First-principles data

Formula, Case, Method, Remark, ΔBE(Hf 4f7/2) vs. the substrate peak [eV], "Hf 4f7/2 XPS shift due to initial-state effects, measured from the substrate's own peak [eV]", Hf 4f7/2 core-level shift from the substrate line (final-state part only) [eV]
fluorine-terminated m-HfO₂(001) with a bridging F density of 7.6 nm⁻², "surface Hf atom (bonded to 4 O and 2 F, and to Cl of the adsorbate; 1.1 Å below the adsorbate-free surface's top heavy atom) beside intact adsorbed HfCl4, areal coverage of 0.95 per square nanometer", r2SCAN ΔSCF on r2SCAN+rVV10 geometries, "its lab check passed, but had no case like this; one of several forms of this termination; the surface is metastable, as it has a lower form; less sure for a transition metal in a compound", 0.46, 0.31, 0.15